Computed values

K3AsS4 in I-42m was studied in PET-OMAD-S (machine-learned potential), where its heat of formation equals -0.77 eV atom⁻¹.